First-principles data

With BLYP, we obtain for a neutral Ni-on-Ag antisite defect in orthorhombic Ag₂Cu₃NiSn₂ [No. 25] (32 atoms per supercell, pure elements as reference) (remark: doubtful: it includes the strain energy of another functional's geometry) a formation energy E_f of -0.87 eV.
With MACE-MPA-0 (machine-learned potential), we obtain for a neutral Cd vacancy (site 3 of 3) in MgCd3Hg4Te8 [Pm] (32-atom cell, from the pure elements) a formation energy E_f of 1.46 eV.
Calculations on a neutral Ge-on-Sn antisite defect in orthorhombic ordered Sn₀.₁₂₅Ge₀.₈₇₅ [No. 44] (32-atom supercell, Ge-rich conditions) with r2SCAN yield a formation energy E_f of 0.16 eV.
With AM05, we obtain for a neutral Pb monovacancy in orthorhombic PbSn₂Te₃ [No. 71] (30 atoms per supercell, pure elements as reference) (remark: doubtful: it includes the strain energy of another functional's geometry) a formation energy E_f of 0.85 eV.